First-principles data

Compound; Symmetry; Theory; Remark; Top optical phonon [cm-1]
ZnSiN2; R3m; vdW-DF; without LO-TO splitting; 968
LiBaAs; P63/mmc; DFT-LDA; without LO-TO splitting; 351
ordered HgS0.5Se0.5; P3m1; Stillinger-Weber (force field); without LO-TO splitting; 339
NiCuAl; I4mm; PET-OMat-S (machine-learned potential); without LO-TO splitting; 302